Crystal  Space group  Case  Theory  Remark  Result
monoclinic ordered In0.125Al0.875N  Cm  Mg(In) defect  DD-RSH-CAM  further charges may be stable  (-1/0) CTL above the VBM 1.23 eV; (-1/0) CTL below the CBM 4.05 eV
trigonal ordered ZnTe0.5Se0.5  P3m1  substitutional vanadium on the Zn site, Wyckoff site 1b, x = 1/3, y = 2/3, z = 0.47  r2SCAN+rVV10 with HSE06 band edges  -  N_unpaired (q = +1) 2; N_unpaired (q = 0) 3
monoclinic CsI4 (cesium iodide)  P2_1/c  (001) slab, terminated by CsI over I, from the bulk band edges  HSE06  -  electron affinity (EA) 3.37 eV
(110) cubic ordered Hf0.25Ti0.75C surface  Pm-3m  terminated by a half layer of Ti2C2 over HfTiC2  r2SCAN  -  isotropic surface stress f (tensile positive) 0.9 N/m